Simulation summary

Q: What does r2SCAN+rVV10 give for tetragonal Hg₂GeSiAs₄ (123) (I4̄)?
A: The surface energy is 0.72 J/m².

Task: estimate the r2SCAN+rVV10 result for rhombohedral CdGaPS (112̄0) (R3m).
Answer: ionization potential 5.80 eV

Task: estimate the r2SCAN+U result for tetragonal CaMnTi₂O₆ (P4₂mc).
Answer: free path beyond which half of the heat is carried at 300 K by the Boltzmann equation in r2SCAN+U 18.6 nm, share of the heat-carrying phonons' scattering that is by four-phonon collisions at 300 K by the Boltzmann equation in r2SCAN+U 8.3 % and share of the lattice thermal conductivity in r2SCAN+U at 300 K that is left in grains of 50 nm 75.1 %

Task: estimate the r2SCAN meta-GGA result for the (101) surface of Na2ZnSnS4 (I-4).
Answer: surface energy 0.44 J/m²